Calculated properties

Compound, Symmetry, Method, K0 [GPa]
Sc2NiS, Cmcm, r2SCAN+rVV10, 107